r2SCAN+SOC predicts that GaCuRhCa2 (space group Imm2) (at 2 GPa) has a density of states within about 0.2 eV of the Fermi energy of 0.476 states/eV per atom. r2SCAN predicts that Mg3SnO4 (space group P-4m2) has a V/N of 13 Å³ per atom. PBEsol predicts that NaGaSnO4 (space group I-4) has an elastic Debye temperature θD of 277.2 K. r2SCAN predicts that Pt3Ta5 (space group Cmmm) has a D_calc of 18.47 g/cc, an average distance from each atom to its closest neighbor of 2.791 Å, a lattice constant a of 7.694 Å, a b of 8.425 Å, a c-axis lattice parameter of 4.132 Å and an average first-shell bond length around the Ta site of 2.854 Å. r2SCAN predicts that NiRh4 (space group I4/m) (at 2.5 GPa) has a volumetric strain of -0.902 %. r2SCAN predicts that CuRh2Ir2 (space group Cm) has a density of states within about 0.2 eV of the Fermi energy of 0.939 states/eV per atom. r2SCAN gives Hf2La2O7 (space group C2/m) a total (electronic + ionic) dielectric constant of 11. Measurements on Hf2La2O7 (amorphous) find a static permittivity of 18 (approximate, MBD film on Si). PBEsol gives AgCaPO4 (space group I-4) an elastic constant C13 of 56.81 GPa, an elastic constant C33 of 60.32 GPa, an elastic constant C44 of 7.36 GPa, a VRH Poisson's ratio of 0.440, a longitudinal sound velocity vl (polycrystalline) of 4.502 km/s and a polycrystalline shear wave velocity of 1.475 km/s. HSE06 predicts that PbZnCu2Se4 (space group I-4) has a calculated band-gap energy of 0.0 eV. sX-LDA gives YSeI (space group Pmmn) a calculated band-gap energy of 2.6 eV. PBEsol predicts that IrNaF6 (space group R-3) (+3% [1-100] uniaxial strain) has a lowest ω_opt(Γ) (< 0 if imaginary) of 41.49 cm^-1. r2SCAN predicts that AlAg6Mg (space group P-6m2) has a lattice constant a of 5.760 Å, a c-axis lattice parameter of 4.727 Å, a D_calc of 8.540 g/cc and an average distance from each atom to its closest neighbor of 2.865 Å. r2SCAN+rVV10 predicts that TaPb2O4 (space group I4/mmm) (at 2 GPa) has a density of states within about 0.2 eV of the Fermi energy of 0.376 states/eV per atom. OFR2 predicts that Zr3O2S (space group P63/mmc) (at the lattice parameters of Zr3C2S) has a density of states within about 0.4 eV of the Fermi energy of 0.574 states/eV per atom. r2SCAN gives Bi3O4I (space group P4/mmm) a heat of formation of -1.2 eV atom⁻¹. r2SCAN predicts that InAl2N3 (space group P3m1) (-1.5% uniaxial strain along [0001]) has an energy difference ΔE with respect to the unstrained lattice of 3.246 meV per atom and a longitudinal stress in uniaxial tension (+) or compression (−) of -5.583 GPa.